formula, space group, case, method, remark, result
BCl3 on GaN(0001) terminated by a 3:1 mix of NH2 and NH3 on the top Ga atoms, -, "molecular adsorption, coverage 0.95 nm⁻²", HSE06-D3//r2SCAN+rVV10, not checked against measurements; the slab has an unscreened polarization field, adsorption energy (negative if bound) -1.12 eV
ferroelectric orthorhombic (Pca2_1) ZrO2 with 3.12% uncompensated oxygen vacancies (per O site), -, "cell and ions relaxed to zero stress, Zr32O62 cell, single-domain state, 1 along the long axis, 3 along P measured from the fluorite phase", r²SCAN, not checked against measurements, elastic constant C44 85 GPa; elastic constant C55 84 GPa; elastic constant C66 122 GPa
TiNF2 adsorbed on the N/Ti termination of TiN(100), -, -, rev-vdW-DF2, -, shortest bond from adsorbate Ti to surface N 1.96 Å; shortest bond from adsorbate Ti to surface Ti 2.74 Å; shortest bond from adsorbate F to surface Ti 2.19 Å; shortest bond from adsorbate N to surface Ti 1.89 Å; Ti-F bond length within the adsorbate 1.95 Å; Ti-N bond length within the adsorbate 1.72 Å
Nb2N, "P-31m, #162", "bound H–vacancy pair, with the vacancy on the N site,, energetically most favorable N site", r2SCAN+rVV10 on rescaled r2SCAN geometries, not checked against measurements, log10 of the vacancies per host atom needed to trap half of the H (100 °C) -8.8; log10 of the vacancies per host atom needed to trap half of the H (400 °C) -5.1; log10 of the vacancies per host atom needed to trap half of the H (800 °C) -3.4
non-crystalline SiOₓ of composition x = 1.5 (Si44O66 cell), -, "one H2O molecule, closest guest–host pair H···O at 1.76 Å, in one cell's bottleneck, bounded by a ring of 10 Si plus 9 O and centred 2.52 Å from the nearest atom of the glass without the guest", rev-vdW-DF2 on r2SCAN+rVV10 geometries, not checked against measurements; the glass is a bond-switching model, "barrier to permeation (highest point of the easiest path through the glass, relative to the free gas) -0.10 eV; barrier to diffusion (highest point of the easiest path through the glass, relative to the lowest site) 0.43 eV"
a-Al2O3 (7.2 OH/nm²), -, "reaction O-H* + HfCl4 → O-HfCl3* + HCl at a full inhibitor layer of butylphosphonic acid (bound by BuPO3H2 + OH* → PC4H10O3* + H2O; 5.4 per nm²), less one molecule per cell,, at a gas pressure of 10 Pa, in a 1.11 nm² simulation cell", transition-state theory on HSE06-D3(BJ)//r2SCAN+rVV10, "not checked against measurements; from a constrained structure, not a true saddle; one patch of a glass that a learned potential made; the products lie above the transition state; the reference layer relaxed to a lower form; the slab has a lower form; the top may be a constrained point on the way into the layer; with estimated vibrations", log10 of the rate constant of the reaction from the adsorbed state in s⁻¹ (250 °C) 7.2
rock salt AlN with Ca on 4.17% of the cation sites and Zr on 4.17% of the cation sites, -, "stress-free, one quasi-random Al44Ca2Zr2N48 cell", r2SCAN+rVV10, -, effective coordination number of Al 5.9; mean bond length of Al 2.035 Å; effective coordination number of Zr 6.0; mean bond length of Zr 2.147 Å; effective coordination number of Ca 6.0; mean bond length of Ca 2.229 Å
F on O's site in amorphous InGaZnO4 (cooled at 3 K/ps), -, "at an O site originally bonded to Ga at 1.89 Å, Ga at 1.89 Å, Ga at 1.92 Å", HSE06 (relaxed in HSE06), a learned potential made the glass; not checked against measurements; one site in one model; includes a lasting rearrangement of the glass, transition level below conduction band (+1/-1) -0.62 eV
4H-SiC, "P63mc, #186", "Mo_i, total magnetic moment 3 μB for q = +3 and 2 μB for q = +2", HSE06, the spin is unsure; such values missed their lab check, "relaxation energy (charge +3, from the geometry of charge +2) 0.33 eV; Huang Rhys factor (charge +3, from the geometry of charge +2) 5.9; effective phonon energy (charge +3, along the +3/+2 configuration coordinate) 48 meV; relaxation energy (charge +2, from the geometry of charge +3) 0.34 eV; Huang Rhys factor (charge +2, from the geometry of charge +3) 5.9; effective phonon energy (charge +2, along the +3/+2 configuration coordinate) 49 meV"
Ir, "Fm-3m, #225", "large single-layer 2D island on the (111) terrace, unreconstructed surface, 2D Wulff shape, T = 0 K, steps included: close-packed A-type (square microfacet), close-packed B-type (triangular microfacet), open along [11-2]", r2SCAN+rVV10 on rescaled PBEsol geometries, this method missed its lab check, ratio of the island's greatest width to its least 1.15; share of the island's perimeter (taken by the A step) 40 %; share of the island's perimeter (taken by the B step) 60 %; share of the island's perimeter (taken by the open step along [11-2]) 0.0 %
"Ce-substituted Pca2₁ ZrO2, 6.25% of cation sites", -, "(001) film, in-plane biaxial strain +2%, a single quasi-random Zr30Ce2O64 configuration", r2SCAN+rVV10, -, mean Bader charge of Ce 2.42 e; mean Bader charge of Zr 2.69 e; mean Bader charge of O -1.34 e
"adsorbed Mo monomer on compressively strained Cu(111) (1.5%, biaxial)", -, -, r2SCAN+rVV10, -, distance to the nearest Cu atom (at its lowest site) 2.57 Å; height above the clean surface's outermost atom (at its lowest site) 2.10 Å; Bader charge (at its lowest site) 0.42 e; magnitude of its Hirshfeld spin moment (at its lowest site) 4.27 μB; energy in the hcp hollow less that in the fcc hollow 0.013 eV